DFT results

We ran r2SCAN+rVV10 on the (11-20) surface of rhombohedral strontium manganese fluoride (SrMnF6) in R-3m, no. 166 (3.6 Å film) and found that its calculated electronic band gap is 3.33 eV. When tetragonal potassium palladium silver oxide (K5PdAgO2) in P4/mmm, no. 123 is calculated with DFT-HSE06, the calculated electronic band gap is 1.01 eV. Experimentally, Ag2CdGeS4 (orthorhombic) has a band gap of 2.32 eV. We ran N12 on tetragonal Ag2CdGeS4 in I-42m, no. 121 and found that its calculated electronic band gap is 0.80 eV. When the (100) surface of orthorhombic barium calcium cadmium arsenide (BaCaCdAs2) in Cmc2_1, no. 36 (4.4 Å film) is calculated with TM, the calculated electronic band gap is 0.81 eV. When tetragonal intermetallic LaIr2Al2 in P4/nmm, no. 129 is calculated with DFT-HSE06, the calculated electronic band gap is 0.00 eV. When tetragonal intermetallic Nb5Mo (110) in P4/mmm, no. 123 (9.2 Å film) is calculated with DFT-HSE06, the calculated electronic band gap is 0.00 eV. We ran DFT-PBEsol on the (11-20) surface of hexagonal lithium barium copper phosphide (LiBa2CuP2) in P-6m2, no. 187 (8.6 Å film) and found that its calculated electronic band gap is 0.82 eV. We ran DFT-PBEsol on rhombohedral intermetallic Cu6Zn (10-11) in R-3, no. 148 (4.2 Å film) and found that its calculated electronic band gap is 0.00 eV. When tetragonal intermetallic Ni5Ga4Al in P4/mmm, no. 123 is calculated with DFT-HSE06, the calculated electronic band gap is 0.00 eV. When bulk PtGe2 (Pnnm) is measured, the band gap is 0 eV (metallic, no gap). We ran HSEsol on the (110) surface of PtGe2 in Pnnm (12.7 Å film) and found that its calculated electronic band gap is 0.00 eV. We ran DFT (LDA) on MgZn4SeTe4 in Cm and found that its calculated electronic band gap is 0.60 eV. We ran DFT-HSE06 on the (11-20) surface of trigonal hafnium titanium nitride (HfTiN) in P3m1, no. 156 (9.3 Å film) and found that its calculated electronic band gap is 0.00 eV. When trigonal strontium magnesium aluminum silicide (SrMgAl2Si2) in P-3m1, no. 164 is calculated with DFT (LDA), the calculated electronic band gap is 0.00 eV. When the (010) surface of monoclinic barium scandium gold sulfide (BaScAuS3) in P2_1/m, no. 11 (3.9 Å film) is calculated with HISS, the calculated electronic band gap is 4.07 eV. We ran r2SCAN+SOC on the (11-20) surface of rhombohedral gold tin antimonide (AuSn2Sb) in R-3m, no. 166 (6.3 Å film) and found that its calculated electronic band gap is 0.00 eV. We ran optB88-vdW on Ta2Ni4AlGe5 in I4/mmm and found that its calculated electronic band gap is 0.00 eV.